La-Rh-Pt compound La₂Rh₃Pt (R3̄m) by DFT (r2SCAN) -> wavelength of the dip in R(λ) 470 nm, dip reflectance 52 %